DFT results

Pd3Sn2S2 [I213], Sb substituting for Sn, 1 in 8 by GAM → substitution energy 0.30 eV
monoclinic TiTeSe₂ [#6] by rev-vdW-DF2 → volume 23.0 Å³/atom
In6Al2As7Sb [P3m1], Ge substituting for As (site 4 of 7), 3.57% Ge by HSE06 (remark: doubtful) → net spin moment of the cell 0.000 μB, largest spin moment on one atom 0.055 μB
orthorhombic ZrPd₂Cu(1 0 0) [#59], 4.6 Å film by vdW-DF3-opt1 (remark: doubtful: it includes the strain energy of another functional's geometry) → surface energy 1.76 J/m2